Computed values

| Formula | Space group | Functional | Imaginary part of the dielectric constant due to interband transitions at 0.5 eV | Imaginary part of the dielectric constant due to interband transitions at 0.75 eV | Imaginary part of the dielectric constant due to interband transitions at 1 eV | Imaginary part of the dielectric constant due to interband transitions at 1.25 eV | Imaginary part of the dielectric constant due to interband transitions at 1.5 eV | Imaginary part of the dielectric constant due to interband transitions at 2 eV |
|---|---|---|---|---|---|---|---|---|
| AlNi₁₂Sb₃ | #123 | r2SCAN | 31 | 51 | 51 | 50 | 47 | 21 |